Within PBE+D3(BJ), WMoSTe2Se (Pmn21) is found to have an a of 3.348 angstrom, a lattice parameter b of 13.30 angstrom, a lattice constant c of 5.748 angstrom, a crystallographic density Dx of 8.383 g/cc, a ⟨dNN⟩ of 2.546 angstrom and a minimum first-shell distance around Mo of 2.405 angstrom.
IrCo3GeSi3 (R3) (at 7.5 GPa) was studied in DFT-PBEsol, where its a equals 6.312 angstrom, its lattice constant c equals 7.848 angstrom, its crystallographic density Dx equals 9.677 g/cc and its ⟨dNN⟩ equals 2.330 angstrom.
Experiment gives SbSI (phase not stated) a density of 5250 kg/m³ (273 K). antimony sulfoiodide (SbSI) (P21/m) was studied in PBE+D3(BJ), where its a equals 9.297 angstrom, its lattice parameter b equals 4.049 angstrom, its lattice constant c equals 10.09 angstrom, its crystallographic density Dx equals 4.910 g/cc, its ⟨dNN⟩ equals 2.723 angstrom and its lattice angle β of the conventional cell equals 90.95 °.
Within DFT-PBEsol, MgSnSb2 (R3m) is found to have an a of 4.624 angstrom, a lattice constant c of 22.12 angstrom, a crystallographic density Dx of 4.701 g/cc and a ⟨dNN⟩ of 2.776 angstrom.
Within DFT-PBE, SnPbZr2O6 (Pmm2) (+1.5% uniaxial strain along [010]) is found to have an a of 4.123 angstrom, a lattice parameter b of 8.429 angstrom, a lattice constant c of 4.305 angstrom, a crystallographic density Dx of 6.707 g/cc, a ⟨dNN⟩ of 2.137 angstrom and a minimum first-shell distance around Zr of 1.970 angstrom.
As measured, SiO2 (hexagonal) at ambient pressure has a density of 2650 kg/m³ (298 K). pyrite-type silica (at 8 GPa) was studied in DFT-PBE, where its a equals 4.451 angstrom, its crystallographic density Dx equals 4.525 g/cc, its ⟨dNN⟩ equals 1.819 angstrom and its ⟨dNN⟩ (Si site, 6-fold coordination) equals 1.819 angstrom.
Within DFT-PBE, CoAgZn2 (P4/mmm) (-0.5% biaxial strain in the (001) plane) is found to have an a of 2.850 angstrom, a lattice constant c of 6.876 angstrom, a crystallographic density Dx of 8.847 g/cc, a ⟨dNN⟩ of 2.575 angstrom, a minimum first-shell distance around Zn of 2.494 angstrom and a longest Zn–neighbour distance in the first coordination sphere of 2.938 angstrom.
Ga3P2N (Cc) (+2% uniaxial strain along [100]) was studied in DFT-PBEsol, where its a equals 6.384 angstrom, its lattice parameter b equals 10.82 angstrom, its lattice constant c equals 6.225 angstrom, its crystallographic density Dx equals 4.679 g/cc, its ⟨dNN⟩ equals 2.103 angstrom and its minimum first-shell distance around N equals 1.983 angstrom.
A sheet of WSSe was studied in DFT-PBEsol, where its a equals 3.208 angstrom, its ⟨dNN⟩ equals 2.443 angstrom, its distance between the outermost atomic planes equals 3.243 angstrom, its minimum first-shell distance around S equals 2.405 angstrom and its longest S–neighbour distance in the first coordination sphere equals 2.405 angstrom.
Within DFT-PBE, Pd4GeSi (P-6m2) (at 6 GPa) is found to have an a of 4.225 angstrom, a lattice constant c of 5.576 angstrom, a crystallographic density Dx of 10.14 g/cc and a ⟨dNN⟩ of 2.543 angstrom.
Within PBE+D3(BJ), Ga2TeSe (P-6m2) (at 1 GPa) is found to have an a of 3.907 angstrom, a lattice constant c of 16.00 angstrom, a crystallographic density Dx of 5.434 g/cc, a ⟨dNN⟩ of 2.504 angstrom, a minimum first-shell distance around Ga of 2.426 angstrom and a longest Ga–neighbour distance in the first coordination sphere of 2.630 angstrom.
Within DFT-PBE, Ba2MgIrO6 (Fm-3m) (at 10 GPa) (remark: not the ground state) is found to have an a of 7.984 angstrom, a crystallographic density Dx of 7.662 g/cc, a ⟨dNN⟩ of 2.130 angstrom, a minimum first-shell distance around O of 1.943 angstrom, a longest O–neighbour distance in the first coordination sphere of 2.049 angstrom and a volumetric change of -6.867 %.